We ran DFT-PBEsol on the neutral point defect V(S) (next to 4 Cd) in MgCd3S2Se2 (Amm2, no. 38) (32-atom supercell, referenced to the pure elements) and found that its formation energy is 2.64 eV.
We ran optB86b-vdW on the (001) surface of RuAl2 (Fddd) (11.0 Å film) and found that its work function is 4.69 eV.
We ran hybrid DFT (HSE06) on the (010) surface of Mg3HfTi2N6 (C2/m, no. 12) (film thickness 13.8 Å) and found that its computed band gap is 1.72 eV.
We ran OFR2 on NiAgZn4 (C2/m, no. 12) and found that its density of states within about 0.2 eV of the Fermi level is 0.306 states/eV per atom.
When the (100) surface of GdCuGa3 (I4mm, no. 107) (film thickness 4.1 Å) is calculated with PBEsol+SOC (remark: doubtful), the density of states within about 0.2 eV of the Fermi level is 0.556 states/eV per atom.
We ran SevenNet-0 (machine-learned potential) on the point defect Li(Hf) in rock-salt hafnium monocarbide (1/16 substitution) and found that its substitution energy is 4.47 eV.
When AgIn3 (Pm-3m, no. 221) is calculated with DFT (r2SCAN), the lattice constant a is 6.723 Å.
We ran hybrid DFT (HSE06) on the (10-10) surface of SrIn5 (P6/mmm) (9.0 Å film) and found that its density of states within about 0.2 eV of the Fermi level is 0.367 states/eV per atom.
When the neutral point defect V(Ir) (site 2 of 2) in BaIr (P6_3/mmc, no. 194) (32-atom host supercell, Ir-rich regime) is calculated with MS0 (remark: doubtful: it includes the strain energy of another functional's geometry), the formation energy is 1.50 eV.
We ran HSE06+D3(BJ) on Br substituting for Te in Zr3Te2 (I4/mmm) (1 in 10) and found that its substitution energy is 0.13 eV.
When the (100) surface of Mg2HfGa5 (I4/mmm, no. 139) (film thickness 10.0 Å) is calculated with DFT (r2SCAN), the density of states within about 0.2 eV of the Fermi level is 0.410 states/eV per atom.
We ran DFT-PBEsol on the neutral point defect V(Al) (site 3 of 5) in Pt3NiCuAl7 (Amm2, no. 38) (24-atom supercell, referenced to the pure elements) and found that its formation energy is 3.24 eV.
We ran SevenNet-0 (machine-learned potential) on LaNi2Pt2Ga6 (Amm2, no. 38) and found that its bulk modulus is 115 GPa.
We ran DFT (r2SCAN) on the (11-20) surface of InAsF6 (R-3, no. 148) (film thickness 15.2 Å) and found that its ionization energy is 7.88 eV.
We ran DFT (r2SCAN) on Cs4AsI (C2/m, no. 12) (remark: doubtful: the gap is so narrow that the bands may be crossed or inverted) and found that its computed band gap is 0.11 eV.
When the (110) surface of Mn4FePtNi4 (P4/m, no. 83) (film thickness 9.4 Å) is calculated with DFT-PBEsol, the density of states within about 0.2 eV of the Fermi level is 0.674 states/eV per atom, the spin polarisation near the Fermi level is -38.39 % and the largest spin moment on one atom is 3.916 μB.
When the neutral point defect V(Ge) (site 3 of 3) in Si2CGe (Pmm2, no. 25) (48 atoms per supercell) is calculated with OFR2, the density of states within about 0.4 eV of the Fermi level is 0.126 states/eV per atom.
When the (010) surface of Mg3S2Se (Cc) (18.3 Å film) is calculated with DFT (LDA), the electron affinity is 3.68 eV.
We ran WC on the (110) surface of chalcopyrite GaAlAs2 (film thickness 10.0 Å) and found that its computed smallest direct gap is 1.208 eV.
When RbAlSbH (R3m, no. 160) is calculated with hybrid DFT (HSE06), the computed widest gap near the Fermi level is 2.461 eV and the computed gap between filled and empty levels is 2.461 eV.
When Sc substituting for Ta in TaP (I41md) (1 in 18) is calculated with DFT-PBEsol (remark: doubtful), the substitution energy is 0.03 eV.
When the (100) surface of Mg2Au3Ag4 (C2/m, no. 12) (film thickness 8.7 Å) is calculated with DFT (r2SCAN), the density of states within about 0.2 eV of the Fermi level is 0.293 states/eV per atom.
When Pd2CuAl3 (P4/mmm, no. 123) is calculated with DFT (r2SCAN), the lattice constant a is 3.030 Å, the lattice constant c is 9.011 Å, the density is 7.173 g/cm³, the mean distance to the nearest neighbour is 2.607 Å and the shortest distance between two atoms is 2.589 Å.
We ran DFT (LDA) on the (100) surface of TiAl3-type VPt3 (film thickness 7.7 Å) (remark: doubtful) and found that its work function is 5.55 eV.